First-principles data

* Na4MgNp3N8 (R-3m): DFT (r2SCAN) electrons per atom (filled shells, Np 6d) 2.0, band centre from the valence band top (filled shells, Np 6d) -3.04 eV, electrons per atom (filled shells, Np 5f) 3.8, band centre from the valence band top (filled shells, Np 5f) -1.24 eV, electrons per atom (filled shells, N 2p) 3.9, band centre from the valence band top (filled shells, N 2p) -2.13 eV
* TlGeCl$_{3}$ (No. 11): r2SCAN+rVV10 mean Bader charge (Tl) 0.77 e, mean Bader charge (Ge) 1.11 e, mean Bader charge (Cl) -0.63 e
* Hf$_{4}$MoZn$_{3}$ (No. 123): DFT (r2SCAN) formation energy -0.22 eV/atom
* LiFeP$_{3}$O$_{9}$ (No. 19): r2SCAN+U bulk over shear modulus 1.93, longitudinal sound speed 6.44 km/s, transverse sound speed 3.57 km/s, mean sound speed 3.97 km/s, Debye temperature 527 K, minimum lattice thermal conductivity 1.5 W/(m K)
* Nb$_{4}$FeP (No. 124): DFT (r2SCAN) states at the Fermi level 0.80 per eV per atom
* LiPbAcS$_{3}$ (No. 11): r2SCAN+rVV10 energy above hull 56 meV/atom, cohesive energy 4.58 eV/atom, density 5.82 g/cm³, formation energy with spin-orbit coupling -1.570 eV/atom
* Al$_{2}$SnTe (No. 122): r2SCAN+rVV10 field gradient Vzz (Te) 0.93 ×10²¹ V/m², field gradient's asymmetry (Te) 0.00
* EuNiIO$_{6}$ (No. 149): DFT (r2SCAN) reflectance (450 nm) 14 %, reflectance (550 nm) 12 %, reflectance (633 nm) 12 %, reflectance (650 nm) 11 %
* Mg3Sn(CO3)4 (R32): DFT (r2SCAN) nearest neighbours (C–O) 1.28 Å, nearest neighbours (Mg–O) 2.03 Å, nearest neighbours (Sn–O) 2.48 Å
* CsSrTiF$_{6}$ (No. 74): r2SCAN+U quadrupole coupling size (Sr) 61.1 MHz, highest NQR line (Sr) 9.39 MHz, field gradient Vzz (Ti) -6.74 ×10²¹ V/m², field gradient's asymmetry (Ti) 0.76, quadrupole coupling size (Ti) 40.3 MHz, highest NQR line (Ti) 8.09 MHz
* Fe$_{15}$Ir (No. 221): DFT (r2SCAN) wavelength (dip in reflectance) 390 nm, reflectance (dip in reflectance) 47 %
* NbNi2Te2Se (P21/m): r2SCAN+rVV10 elastic constant (C11) 40.0 GPa, elastic constant (C12) 26.5 GPa, elastic constant (C13) 29.0 GPa, elastic constant (C22) 83.8 GPa, elastic constant (C23) 33.1 GPa, elastic constant (C33) 99.3 GPa